cerium niobium oxide (Ce3NbO7) [Cmcm, no. 63] by r²SCAN+U => per-atom electron population of the occupied O(2p) states 4.8, occupied O 2p band center relative to the valence band maximum -4.64 eV